Within rev-vdW-DF2//r2SCAN+rVV10, the etch step (*O)SiF3 + H(g) → *OH + SiF3(g) (H• breaking the last Si-O back bond, from the O side; once the site has reacted with 2 HF) on a-SiO2 (4.1 OH/nm²) (before the step the site Si has bonds of 1.56, 1.57 and 1.57 (to F) and 1.60 Å (to O), of which the 1.60 Å one breaks, 1.45 nm² slab cell) (remark: not checked against measurements; one patch of a glass that a learned potential made; one site of one small amorphous model; the surface is metastable, as it has a lower form) is found to have an adsorption energy of the pre-reaction complex (negative if exothermic) of -0.08 eV and a ΔE_rxn with reactants and products at infinite separation of 0.49 eV. The etch step (*Ge)2Ge(OH)2 + H2O(g) → (*Ge)Ge(OH)3 + *GeH (H2O breaking the Ge-Ge back bond; once the site has reacted with 1 H2O) on hydrogen-terminated germanium (111) with one Ge-H bond per top-layer atom (1.25 nm² supercell) was studied in HSE06-D3(BJ)//r2SCAN+rVV10 (remark: not checked against measurements), where its adsorption energy of the pre-reaction complex (negative if exothermic) equals -0.46 eV and its relative energy of the product (separated reactants = 0) equals 0.31 eV. Within rev-vdW-DF2//r2SCAN+rVV10, the reaction O-H* + Mn(iPr-amd)2 → O-Mn(iPr-amd)* + HiPr-amd (first ligand exchange; iPr-amd = N,N'-diisopropylacetamidinato) on hydroxyl-terminated α-Al2O3(0001), 15.3 bridging OH per nm² (surface cell area 1.37 nm²) (remark: not checked against measurements; a bond of the adsorbed molecule has already changed) is found to have a precursor-state adsorption energy before reaction (negative = bound) of -1.01 eV. Within HSE06-D3(BJ)//r2SCAN+rVV10, the reaction Cr(CO)6 → Cr(CO)5* + CO (neutral ligand's displacement) on beta-Si3N4 (0001) surface, 6.0 NH2/nm² + 6.0 NH/nm² (surface cell area 1.50 nm²) (remark: not checked against measurements) is found to have a precursor-state adsorption energy before reaction (negative = bound) of -0.48 eV, an energy of the separated products relative to the separated reactants of 0.19 eV, a product-complex energy relative to the separated reactants (products adsorbed, not yet desorbed) of 0.12 eV and a desorption energy of the gaseous product of 0.07 eV. The etch step Br2(g) → Br (on a further Si) + Br (on the site's own Si), with the surface's Si-Si parted, and Si-H formed (the first reaction of Br2 near the Si-H end group's bond of (*Si)(*SiH)2SiH) on Si(110), with one H on each top Si atom (1.25 nm² cell) was studied in rev-vdW-DF2//r2SCAN+rVV10 (remark: not checked against measurements), where its adsorption energy of the pre-reaction complex (negative if exothermic) equals -0.33 eV and its relative energy of the product (separated reactants = 0) equals -0.57 eV.